Relaxed structures from a DFT study of Cu on Zn's site at the Zn core of the 30° Shockley partial in ZnSe (F-43m)

They can include metastable forms and reference structures, such as a clean host or a free molecule. Learned potentials proposed many of the starting structures, and made any amorphous part.

The defect in the dipole's cell (CuSe288Zn287, charge -1), relaxed in r2SCAN:
576
Lattice="21.4935 -19.6491 0.9503 20.2659 19.6491 -1.1305 0 0 16.0278" pbc="T T T"
Se 11.007 9.374 -0.537
Zn 27.241 10.263 -0.523
Se 27.239 12.69 -0.485
Se 15.689 6.112 -0.379
Se 22.664 6.134 -0.35
Zn 24.956 6.978 -0.412
Se 17.987 9.386 -0.378
Se 24.938 9.416 -0.43
Zn 13.326 10.178 -0.439
Zn 20.301 10.211 -0.376
Se 13.354 12.656 -0.435
Se 20.314 12.664 -0.354
Zn 15.684 13.462 -0.363
Zn 22.632 13.503 -0.386
Zn 22.722 3.687 -0.268
Zn 17.999 6.926 -0.346
Se 22.666 15.948 -0.318
Zn 18.074 16.763 -0.27
Se 25.249 -0.423 -0.069
Zn 20.61 0.405 -0.084
Zn 27.49 0.464 -0.093
Zn 13.696 0.386 -0.033
Se 16.168 -3.696 0.146
Se 23.12 -3.683 0.094
Zn 18.458 -2.872 0.085
Zn 25.419 -2.888 0.122
Se 27.861 -6.954 0.25
Se 30.202 -3.632 0.232
Se 13.925 -6.97 0.329
Zn 30.176 -6.141 0.324
Zn 11.551 -2.867 0.287
Zn 9.297 -6.147 0.54
Se 9.275 -3.732 0.612
Zn 32.55 -2.919 0.574
Se 37.23 -3.722 0.66
Zn 4.726 -2.849 0.747
Se 39.687 -0.427 0.805
Se 4.804 -0.402 0.854
Se 32.767 -0.421 0.855
Zn 37.412 0.421 0.856
Zn 9.393 0.278 1.049
Zn 2.54 0.435 0.951
Se 37.583 2.864 1.057
Zn 5.119 3.682 1.192
Zn 33.084 3.798 1.201
Se 33.066 6.21 1.27
Zn 30.74 0.668 1.403
Se 9.817 2.76 1.365
Zn 7.51 6.895 1.398
Se 30.753 3.033 1.451
Se 12.165 6.043 1.535
Zn 28.413 7.034 1.458
Se 28.408 9.455 1.469
Zn 26.088 13.513 1.533
Zn 12.171 3.532 1.589
Se 26.132 6.161 1.588
Zn 14.476 6.881 1.612
Se 14.492 9.361 1.572
Se 21.466 9.397 1.625
Zn 16.81 10.182 1.622
Zn 23.773 10.231 1.58
Se 16.838 12.648 1.639
Se 23.774 12.672 1.608
Se 16.955 2.85 1.725
Se 23.899 2.858 1.744
Zn 19.249 3.668 1.746
Zn 26.159 3.726 1.661
Se 19.186 6.123 1.664
Zn 21.487 6.947 1.652
Zn 19.161 13.478 1.654
Se 19.209 15.934 1.724
Zn 21.539 16.781 1.699
Se 21.787 -0.419 1.935
Se 28.708 -0.411 1.936
Zn 17.149 0.397 1.916
Zn 24.063 0.411 1.916
Se 14.882 -0.428 1.972
Se 24.25 -16.765 2.104
Zn 19.644 -15.923 2.131
Zn 19.717 -6.15 2.135
Se 19.628 -3.683 2.099
Se 26.638 -3.681 2.146
Zn 14.982 -2.875 2.136
Zn 21.924 -2.879 2.079
Se 19.707 -13.485 2.2
Se 26.656 -13.502 2.223
Zn 22.032 -12.619 2.195
Se 22.023 -10.201 2.175
Zn 17.439 -9.409 2.204
Zn 24.315 -9.435 2.233
Se 17.395 -6.955 2.227
Se 24.349 -6.955 2.185
Zn 26.655 -6.166 2.235
Zn 28.954 -2.904 2.192
Zn 15.129 -12.636 2.286
Se 29.017 -10.264 2.315
Se 15.104 -10.21 2.329
Se 31.352 -6.958 2.348
Zn 12.76 -6.139 2.331
Se 12.708 -3.719 2.284
Zn 31.331 -9.451 2.4
Zn 10.464 -9.386 2.479
Se 10.45 -6.965 2.527
Zn 33.684 -6.186 2.513
Se 33.732 -3.702 2.579
Zn 8.137 -2.825 2.625
Se 5.829 -3.709 2.733
Zn 36.085 -2.903 2.667
Se 36.232 -0.436 2.845
Zn 40.857 0.426 2.817
Se 1.376 -0.413 2.946
Zn 6.016 0.37 2.864
Zn 33.99 0.465 2.88
Se 8.225 -0.466 2.976
Zn 36.481 3.725 3.071
Se 6.262 2.841 3.195
Se 34.151 2.889 3.183
Zn 31.914 7.029 3.29
Zn 8.661 3.503 3.382
Se 8.671 6.031 3.405
Se 29.59 6.235 3.448
Zn 29.554 3.828 3.47
Zn 10.984 6.871 3.515
Se 11.004 9.365 3.466
Zn 27.241 10.263 3.485
Se 27.239 12.688 3.522
Se 13.433 2.798 3.633
Se 15.687 6.105 3.625
Zn 24.956 6.977 3.595
Se 17.987 9.383 3.628
Se 24.938 9.415 3.577
Zn 13.323 10.173 3.566
Zn 20.3 10.21 3.63
Se 13.353 12.653 3.571
Zn 15.682 13.46 3.642
Zn 22.632 13.501 3.621
Se 27.334 2.889 3.67
Zn 15.725 3.637 3.702
Zn 22.722 3.686 3.74
Se 22.664 6.133 3.658
Zn 17.996 6.922 3.659
Se 20.313 12.663 3.653
Se 22.666 15.947 3.691
Zn 18.074 16.762 3.736
Se 20.438 2.855 3.763
Se 11.443 -0.511 3.858
Se 18.325 -0.416 3.939
Se 25.248 -0.428 3.938
Zn 20.606 0.403 3.922
Zn 27.489 0.462 3.913
Zn 13.653 0.321 3.978
Se 20.768 -16.775 4.126
Zn 23.108 -15.942 4.112
Se 23.118 -3.69 4.1
Zn 18.449 -2.87 4.086
Zn 25.421 -2.893 4.127
Se 23.174 -13.493 4.19
Zn 18.578 -12.651 4.206
Zn 25.501 -12.683 4.223
Se 18.574 -10.211 4.237
Se 25.533 -10.218 4.237
Zn 20.914 -9.423 4.176
Se 20.859 -6.956 4.178
Zn 23.166 -6.16 4.175
Zn 16.227 -6.135 4.219
Se 16.158 -3.689 4.151
Se 30.202 -3.63 4.239
Se 16.25 -13.488 4.28
Zn 13.949 -9.391 4.334
Zn 27.853 -9.432 4.303
Se 13.92 -6.961 4.331
Se 27.862 -6.946 4.254
Zn 30.179 -6.138 4.331
Zn 11.568 -2.846 4.324
Se 11.626 -10.2 4.467
Zn 9.292 -6.132 4.55
Se 9.274 -3.724 4.609
Zn 32.551 -2.917 4.581
Se 37.229 -3.722 4.666
Zn 4.726 -2.851 4.758
Se 39.687 -0.427 4.81
Se 4.805 -0.405 4.876
Se 32.767 -0.419 4.862
Zn 37.412 0.421 4.862
Zn 2.541 0.429 4.963
Se 37.583 2.865 5.064
Zn 5.11 3.68 5.185
Zn 33.084 3.799 5.208
Se 33.068 6.212 5.276
Zn 30.74 0.669 5.411
Se 9.898 2.766 5.438
Zn 7.51 6.906 5.375
Se 30.754 3.034 5.458
Se 12.184 6.087 5.54
Zn 28.413 7.032 5.465
Se 28.408 9.454 5.476
Zn 26.095 13.518 5.538
Zn 12.204 3.603 5.587
Se 26.131 6.159 5.595
Zn 14.498 6.901 5.616
Se 14.499 9.375 5.578
Se 21.467 9.398 5.632
Zn 16.817 10.189 5.628
Zn 23.774 10.235 5.587
Se 16.839 12.653 5.646
Se 23.779 12.677 5.615
Se 16.949 2.851 5.729
Zn 26.159 3.724 5.668
Se 19.183 6.123 5.671
Zn 21.486 6.948 5.659
Zn 19.162 13.48 5.661
Se 19.207 15.935 5.731
Zn 21.536 16.78 5.707
Zn 10.276 0.278 5.767
Se 23.899 2.856 5.751
Zn 19.245 3.667 5.751
Se 21.787 -0.423 5.941
Se 28.708 -0.411 5.943
Zn 17.149 0.399 5.929
Zn 24.062 0.409 5.922
Se 14.883 -0.431 5.99
Se 24.246 -16.77 6.113
Zn 19.647 -15.936 6.138
Se 19.629 -3.687 6.101
Zn 21.927 -2.881 6.088
Se 19.704 -13.49 6.212
Se 26.659 -13.504 6.226
Zn 22.035 -12.668 6.194
Se 22.043 -10.216 6.22
Zn 17.429 -9.394 6.241
Zn 24.363 -9.42 6.233
Se 24.353 -6.951 6.198
Se 17.387 -6.949 6.231
Zn 26.668 -6.163 6.245
Zn 19.699 -6.144 6.173
Se 26.637 -3.682 6.155
Zn 14.988 -2.874 6.155
Zn 28.955 -2.903 6.199
Zn 15.131 -12.637 6.294
Se 29.021 -10.257 6.316
Se 15.107 -10.208 6.331
Zn 12.76 -6.152 6.346
Se 12.718 -3.732 6.302
Zn 31.338 -9.453 6.407
Se 31.353 -6.959 6.355
Zn 10.463 -9.39 6.486
Se 10.449 -6.969 6.53
Zn 33.686 -6.186 6.52
Se 33.733 -3.702 6.586
Zn 8.168 -2.857 6.644
Se 5.844 -3.699 6.741
Zn 36.087 -2.902 6.674
Zn 40.853 0.425 6.826
Se 8.215 -0.439 6.904
Se 36.234 -0.435 6.852
Zn 5.983 0.443 6.873
Zn 33.992 0.465 6.887
Se 1.369 -0.413 6.954
Zn 36.481 3.723 7.08
Se 6.276 2.882 7.194
Se 34.152 2.889 7.19
Zn 31.915 7.029 7.298
Zn 8.672 3.619 7.369
Se 8.667 6.1 7.401
Zn 29.554 3.828 7.477
Se 29.591 6.235 7.455
Zn 10.999 6.882 7.531
Se 11.01 9.374 7.477
Zn 27.24 10.263 7.491
Se 27.238 12.69 7.529
Se 13.444 2.829 7.639
Se 15.689 6.113 7.635
Zn 24.955 6.977 7.601
Se 17.987 9.386 7.636
Se 24.937 9.415 7.584
Zn 13.329 10.178 7.575
Zn 20.301 10.211 7.638
Se 13.355 12.656 7.579
Zn 22.632 13.502 7.628
Se 27.335 2.889 7.677
Zn 15.745 3.649 7.715
Zn 22.721 3.685 7.746
Se 22.664 6.133 7.664
Zn 17.999 6.926 7.668
Se 20.313 12.664 7.66
Zn 15.684 13.462 7.651
Se 22.665 15.948 7.696
Zn 18.075 16.763 7.744
Se 20.438 2.853 7.768
Se 11.453 -0.465 7.937
Se 18.332 -0.421 7.945
Se 25.247 -0.427 7.945
Zn 20.61 0.402 7.93
Zn 27.489 0.462 7.921
Zn 13.696 0.387 7.981
Se 20.769 -16.775 8.136
Zn 23.109 -15.945 8.122
Se 23.118 -3.688 8.109
Zn 18.455 -2.874 8.098
Zn 25.423 -2.891 8.136
Se 23.176 -13.491 8.198
Zn 18.575 -12.659 8.226
Zn 25.511 -12.69 8.231
Se 25.533 -10.223 8.245
Zn 20.89 -9.405 8.222
Se 20.86 -6.949 8.193
Zn 23.172 -6.153 8.194
Zn 16.225 -6.137 8.239
Se 16.165 -3.695 8.16
Se 30.202 -3.631 8.246
Se 16.249 -13.488 8.289
Se 18.568 -10.214 8.252
Zn 13.953 -9.396 8.347
Zn 27.86 -9.442 8.313
Se 13.922 -6.968 8.342
Se 27.864 -6.953 8.264
Zn 30.181 -6.14 8.338
Zn 11.549 -2.866 8.301
Se 11.629 -10.199 8.474
Zn 9.296 -6.146 8.554
Se 9.274 -3.732 8.626
Zn 32.551 -2.917 8.588
Se 37.23 -3.721 8.674
Zn 4.726 -2.85 8.761
Se 39.687 -0.426 8.82
Se 4.806 -0.403 8.868
Se 32.767 -0.419 8.868
Zn 37.413 0.421 8.871
Zn 2.541 0.431 8.966
Zn 9.392 0.277 9.063
Se 37.582 2.866 9.073
Zn 5.122 3.676 9.207
Zn 33.085 3.799 9.216
Se 33.068 6.211 9.283
Zn 30.741 0.669 9.416
Se 9.817 2.76 9.38
Zn 7.516 6.893 9.413
Se 30.754 3.034 9.465
Zn 28.412 7.034 9.471
Se 28.407 9.455 9.482
Zn 26.088 13.513 9.547
Zn 12.171 3.532 9.604
Se 12.165 6.043 9.55
Se 26.131 6.16 9.601
Zn 14.477 6.882 9.626
Se 14.493 9.361 9.587
Se 21.465 9.396 9.639
Zn 16.811 10.182 9.637
Zn 23.773 10.231 9.594
Se 23.774 12.672 9.622
Se 16.954 2.85 9.738
Zn 26.159 3.725 9.675
Se 19.185 6.123 9.678
Zn 21.487 6.947 9.666
Se 16.838 12.648 9.654
Zn 19.161 13.478 9.669
Se 19.209 15.934 9.739
Zn 21.539 16.781 9.714
Se 23.898 2.856 9.758
Zn 19.249 3.667 9.759
Se 21.787 -0.423 9.949
Zn 17.148 0.396 9.93
Zn 24.063 0.409 9.932
Se 14.881 -0.428 9.986
Se 28.709 -0.411 9.95
Se 24.252 -16.77 10.12
Zn 19.646 -15.935 10.149
Se 19.63 -3.687 10.112
Zn 21.928 -2.88 10.103
Se 19.704 -13.49 10.224
Se 26.662 -13.507 10.239
Zn 22.034 -12.667 10.207
Se 22.042 -10.215 10.225
Zn 24.361 -9.419 10.245
Se 17.387 -6.949 10.243
Se 24.352 -6.949 10.209
Zn 19.699 -6.143 10.206
Se 26.638 -3.68 10.162
Zn 14.979 -2.874 10.154
Zn 28.956 -2.903 10.206
Zn 15.132 -12.638 10.309
Se 29.022 -10.265 10.331
Se 15.108 -10.209 10.341
Zn 17.429 -9.393 10.273
Zn 26.668 -6.162 10.253
Zn 12.757 -6.137 10.349
Se 12.706 -3.718 10.298
Zn 31.336 -9.451 10.415
Se 31.353 -6.958 10.363
Zn 10.463 -9.385 10.493
Se 10.448 -6.965 10.541
Zn 33.685 -6.185 10.527
Se 33.733 -3.701 10.593
Zn 8.136 -2.825 10.64
Se 5.829 -3.709 10.748
Zn 36.086 -2.902 10.681
Zn 40.858 0.426 10.834
Se 36.232 -0.435 10.859
Zn 6.016 0.37 10.879
Zn 33.991 0.465 10.894
Se 8.225 -0.466 10.99
Se 1.376 -0.413 10.961
Zn 36.482 3.725 11.091
Se 6.262 2.84 11.212
Se 34.152 2.889 11.198
Zn 31.914 7.029 11.305
Zn 8.661 3.503 11.397
Se 8.671 6.031 11.421
Zn 29.554 3.828 11.484
Se 29.59 6.235 11.461
Zn 10.984 6.871 11.53
Se 11.004 9.365 11.482
Zn 27.241 10.263 11.499
Se 27.238 12.689 11.536
Se 13.433 2.798 11.647
Se 15.687 6.105 11.639
Zn 24.956 6.977 11.609
Se 17.987 9.383 11.642
Se 24.938 9.415 11.591
Zn 13.323 10.174 11.58
Zn 20.3 10.21 11.645
Se 13.353 12.653 11.585
Zn 22.632 13.502 11.635
Se 27.334 2.888 11.684
Zn 15.725 3.637 11.716
Se 22.664 6.133 11.671
Zn 17.996 6.922 11.673
Se 20.313 12.663 11.667
Zn 15.682 13.46 11.657
Se 22.666 15.948 11.706
Se 20.438 2.854 11.776
Zn 22.722 3.686 11.754
Zn 18.074 16.763 11.75
Se 11.443 -0.511 11.872
Zn 20.606 0.403 11.938
Zn 27.489 0.462 11.929
Se 18.326 -0.417 11.951
Se 25.248 -0.428 11.953
Zn 13.653 0.321 11.994
Se 20.769 -16.775 12.144
Zn 23.108 -15.94 12.126
Se 23.118 -3.689 12.118
Zn 18.449 -2.87 12.109
Zn 25.421 -2.892 12.147
Se 23.172 -13.492 12.204
Zn 18.578 -12.651 12.246
Zn 25.499 -12.681 12.234
Se 20.859 -6.954 12.208
Zn 23.166 -6.158 12.214
Se 16.157 -3.689 12.164
Se 16.25 -13.488 12.299
Se 18.573 -10.211 12.268
Se 25.531 -10.217 12.251
Zn 20.913 -9.42 12.27
Zn 27.851 -9.432 12.315
Se 13.919 -6.961 12.345
Se 27.862 -6.946 12.271
Zn 16.226 -6.134 12.258
Zn 30.179 -6.138 12.347
Se 30.202 -3.63 12.254
Zn 11.568 -2.845 12.341
Zn 13.948 -9.391 12.356
Se 11.625 -10.2 12.478
Zn 9.292 -6.132 12.565
Se 9.273 -3.724 12.624
Zn 32.551 -2.917 12.595
Se 37.229 -3.722 12.68
Zn 4.726 -2.85 12.772
Se 39.687 -0.427 12.825
Se 4.804 -0.403 12.891
Se 32.767 -0.42 12.875
Zn 37.413 0.422 12.877
Zn 2.54 0.434 12.979
Se 37.584 2.865 13.08
Zn 5.106 3.686 13.199
Zn 33.083 3.799 13.223
Se 33.065 6.21 13.29
Zn 30.74 0.669 13.424
Zn 7.503 6.908 13.389
Se 9.898 2.766 13.453
Se 30.753 3.034 13.471
Zn 28.413 7.033 13.479
Se 28.408 9.454 13.489
Zn 12.204 3.603 13.602
Se 12.183 6.087 13.555
Se 26.131 6.16 13.608
Zn 14.497 6.9 13.63
Se 14.499 9.374 13.593
Se 21.467 9.398 13.646
Zn 16.816 10.189 13.642
Zn 23.775 10.235 13.601
Se 23.779 12.677 13.629
Zn 26.095 13.519 13.552
Se 16.95 2.851 13.742
Zn 26.16 3.726 13.682
Se 19.184 6.124 13.685
Zn 21.486 6.949 13.673
Se 16.839 12.653 13.66
Zn 19.162 13.48 13.675
Se 19.208 15.935 13.745
Zn 21.536 16.782 13.721
Zn 10.276 0.278 13.782
Se 23.899 2.858 13.765
Zn 19.245 3.668 13.765
Zn 17.149 0.399 13.943
Zn 24.063 0.411 13.938
Se 14.884 -0.432 14.004
Se 21.787 -0.419 13.954
Se 28.708 -0.411 13.957
Se 24.243 -16.766 14.129
Se 19.628 -3.682 14.113
Zn 21.924 -2.878 14.111
Zn 19.646 -15.922 14.157
Se 19.707 -13.485 14.237
Se 26.652 -13.499 14.241
Zn 22.032 -12.617 14.208
Zn 24.312 -9.434 14.246
Se 17.394 -6.953 14.247
Se 24.349 -6.954 14.221
Zn 19.717 -6.146 14.245
Se 26.638 -3.682 14.17
Zn 14.991 -2.875 14.173
Zn 28.954 -2.903 14.213
Zn 15.128 -12.634 14.317
Se 29.015 -10.256 14.33
Se 15.101 -10.208 14.344
Se 22.019 -10.2 14.271
Zn 17.439 -9.406 14.311
Zn 26.656 -6.166 14.263
Se 12.719 -3.733 14.316
Zn 31.333 -9.454 14.421
Se 31.352 -6.959 14.369
Zn 12.763 -6.154 14.364
Zn 10.464 -9.39 14.5
Se 10.45 -6.97 14.544
Zn 33.684 -6.186 14.534
Se 33.732 -3.702 14.6
Zn 8.168 -2.856 14.659
Zn 36.086 -2.903 14.688
Se 5.844 -3.698 14.756
Zn 40.853 0.43 14.84
Se 8.214 -0.438 14.918
Se 36.233 -0.436 14.866
Zn 5.982 0.446 14.887
Zn 33.99 0.463 14.901
Se 1.369 -0.412 14.968
Zn 36.478 3.725 15.094
Se 6.273 2.885 15.207
Se 34.149 2.885 15.204
Zn 31.914 7.029 15.312
Zn 8.669 3.621 15.383
Se 8.664 6.102 15.414
Zn 29.555 3.829 15.491
Se 29.59 6.235 15.469
Zn 10.995 6.882 15.544
Se 13.444 2.828 15.652
Se 27.335 2.89 15.691
Zn 15.746 3.648 15.729
Se 20.438 2.856 15.782
Se 11.453 -0.466 15.951
Se 18.332 -0.418 15.959
Se 20.769 -16.773 16.15
Zn 23.105 -15.926 16.136
Se 23.166 -13.481 16.211
Zn 25.494 -12.678 16.245
Zn 18.564 -12.611 16.241
Cu 20.881 -9.405 16.241
Se 20.86 -6.993 16.205
Zn 23.121 -6.161 16.208
Se 16.245 -13.494 16.304
Se 18.607 -10.202 16.267
Se 25.519 -10.216 16.258
Zn 27.841 -9.444 16.326
Zn 16.235 -6.143 16.253
Zn 13.953 -9.399 16.361
Se 11.626 -10.2 16.488
